First-principles data

r²SCAN+rVV10 gives Ru(NH$_3$)$_4$(HSO$_3$)$_2$ [P2$_1$/c] a Ru 4d orbital occupancy per atom of 7.0, a ruthenium 4d band centre (filled states only, valence band top at zero) of -1.38 eV, an O 2p orbital occupancy per atom of 4.7, an oxygen 2p band centre (filled states only, valence band top at zero) of -4.82 eV, a N 2p orbital occupancy per atom of 4.3 and a nitrogen 2p band centre (filled states only, valence band top at zero) of -6.80 eV.

r²SCAN+rVV10 predicts that Rb3Ca2I2Cl5 [I4/mmm] has a magnitude of C$_Q$(I) of 87.4 MHz and a highest NQR transition frequency for I of 26.2 MHz.